Simulation summary

Q: What does r²SCAN+rVV10 give for the etch step (*Si)SiCl3 + Cl(g) → *Si• + SiCl4(g) (Cl• breaking the last Si-Si back bond; once the site has reacted with 2 HCl) on Si(100)-(2×1), with one H on each dimer atom (1.18 nm² cell) (remark: not checked against measurements; without the halogen atom's spin-orbit coupling)?
A: The E_ads before reaction (negative = bound) is -0.32 eV.

Task: estimate the HSE06-D3(BJ)//r²SCAN+rVV10 result for the reaction SnCl2(g) → SnCl2* (addition to dangling bonds; the Sn atom bridges the two sites) at the two atoms of one dimer (bare Ge and bare Ge) on Cl-terminated Ge(001)-(2×1) except at the reaction site (2.56 nm² slab cell) (remark: not checked against measurements; one of the step's bonds has already formed).
Answer: E_ads before reaction (negative = bound) -1.03 eV

Q: What does HSE06-D3(BJ)//r²SCAN+rVV10 with a CCSD(T) cluster correction give for the reaction Si-N-H* + AlCl3 → Si-N-AlCl2* + HCl (next cycle's ligand exchange; following N-H* + SiCl4 → N-SiCl3* + HCl and then N-SiCl3* + NH3 → N-SiCl2(NH2)* + HCl and then N-SiCl2(NH2)* + NH3 → N-SiCl(NH2)2* + HCl and then N-SiCl(NH2)2* + NH3 → N-Si(NH2)3* + HCl; the grafted Si is bonded to one NH of the surface) on β-Si3N4(0001) (NH2: 6.0/nm², NH: 6.0/nm²) (periodic cell with a 1.50 nm² cross section) (remark: not checked against measurements)?
A: The adsorption energy E_ads of the reactant (negative = exothermic) is -2.52 eV, the ΔE from infinitely separated reactants to infinitely separated products is -1.47 eV, the ΔE (separated reactants → adsorbed products, before desorption) is -1.73 eV and the desorption energy of the gaseous byproduct is 0.25 eV.

Task: estimate the rev-vdW-DF2//r²SCAN+rVV10 result for the etch step (*O)2SiF2 + F(g) → (*O)SiF3 + *O• (F• breaking the Si-O back bond, from the Si side) on amorphous SiO2 with 4.1 F/nm² (initial bond lengths at one Si site: Si–F 1.56 and 1.58 Å, Si–O 1.60 and 1.61 Å, cell area 1.45 nm²) (remark: not checked against measurements; one patch of a glass that a learned potential made; one site of one small amorphous model; the surface is metastable, as it has a lower form).
Answer: E_ads before reaction (negative = bound) -0.56 eV, E(product) − E(separated reactants) -0.66 eV and reaction energy ΔE = E(product) − E(separated reactants), most favorable site found -1.06 eV

Task: estimate the r²SCAN+rVV10 result for the reaction O-SiH2(NEt2)* + H2O → O-SiH2(OH)* + HNEt2 (co-reactant's ligand exchange; following O-H* + SiH2(NEt2)2 → O-SiH2(NEt2)* + HNEt2; the grafted Si is bonded to one O of the surface) on hydroxylated α-Al2O3(0001), with 15.3 bridging OH per nm² (periodic cell with a 1.37 nm² cross section) (remark: not checked against measurements).
Answer: adsorption energy E_ads of the reactant (negative = exothermic) -0.70 eV, ΔE from infinitely separated reactants to infinitely separated products -0.36 eV, reaction energy from separated reactants to separated products at the most favorable site found -0.42 eV, ΔE (separated reactants → adsorbed products, before desorption) -0.99 eV and desorption energy of the gaseous byproduct 0.64 eV